## reaction Ir(CH3C(O)CHC(CH2)O)(acac)* → Ir(acac)* + CH3C(O)CHC(CH2)O* on Al/Ir-terminated IrAl(110), acac: acetylacetonate
rev-vdW-DF2 results
remark: the barrier may be far too high, as the path may not begin at the reactant's lowest pose; DFT didn't follow the whole path
Ir-O distance in the transition state (breaking bond): 2.07 Å
magnitude of the transition state's imaginary frequency (rigid slab): 62 cm-1
net Bader charge on the adsorbate in the transition state: -1.27 e
zero-point correction to the forward barrier: -0.04 eV

## reaction Ir(acac)* → Ir* + acac* on Si-terminated IrSi(011) (axes b < a < c), acac: acetylacetonate
rev-vdW-DF2 results
remark: the barrier may be too low, as DFT didn't follow the whole path
Ir-O distance in the transition state (breaking bond): 2.65 Å
magnitude of the transition state's imaginary frequency (rigid slab): 36 cm-1
net Bader charge on the adsorbate in the transition state: -1.70 e
zero-point correction to the forward barrier: 0.00 eV

## the reaction IrO(CH2CHCH2)* → Ir(CH2CHCH2)* + O* on Ir(211)
rev-vdW-DF2 results
remark: the barrier may be too low, as DFT didn't follow the whole path
Ir-O distance in the transition state (breaking bond): 2.94 Å
magnitude of the transition state's imaginary frequency (rigid slab): 84 cm-1
net Bader charge on the adsorbate in the transition state: -0.56 e
zero-point correction to the forward barrier: 0.02 eV